Within optB88-vdW, LaSc (space group No. 123) (-1% isotropic strain within the (001) plane) is found to have a lowest zone-center optical phonon frequency (negative if imaginary) of 145.6 cm^-1.

silver bifluoride (space group No. 166) (at the lattice parameters of NaHF2) was studied in r2SCAN, where its lowest zone-center optical phonon frequency (negative if imaginary) equals 137.0 cm^-1, its direction-averaged optical dielectric constant equals 2.519 and its polarization-averaged long-wavelength refractive index equals 1.587.

Within PBEsol, lead metastannate (space group No. 99) (at the lattice parameters of PbTiO3) is found to have a lowest zone-center optical phonon frequency (negative if imaginary) of 54.09 cm^-1 and a direction-averaged optical dielectric constant of 5.882.

diniobium carbide (space group No. 164) (+1% isotropic strain within the (0001) plane) was studied in MACE-MPA-0 (machine-learned potential), where its lowest zone-center optical phonon frequency (negative if imaginary) equals 150.1 cm^-1.